DFT results

At the hybrid DFT (HSE06) level, a 2D form of HfSeTe (isotropic in-plane strain of +2.4%) shows a calculated min. direct gap of 0.656 eV.

At the rSCAN level, orthorhombic NbTiO4 in Cmmm shows a calculated band gap of 0.00 eV.

At the DFT (PBEsol) level, LaKO2 in R-3m (at 10 GPa) (remark: without LO-TO splitting) shows a maximum zone-center phonon frequency (no LO-TO splitting) of 525 cm-1.

According to LDA+U, orthorhombic Hf2ZrBa3O9 in Cmmm (remark: doubtful) has a hole effective mass (harmonic mean over directions) of 1.155 m_0.